Simulation summary

Calculations on NaAgCO3 [Ibca, #73] with r²SCAN yield a volume per atom of 13 Å^3/atom.
With r²SCAN+rVV10, we obtain for a NaCa3AlAs2Se2(10-3) slab [C2/c, #15] a surface energy σ of 0.6 J/m^2.
With r²SCAN, we obtain for NbCu3Pb10 [I4/m, #87] a volume per atom of 25 Å^3/atom.
Calculations on BaPbS4 [I4, #79] with r²SCANh yield a computed E_gap of 2.0 eV.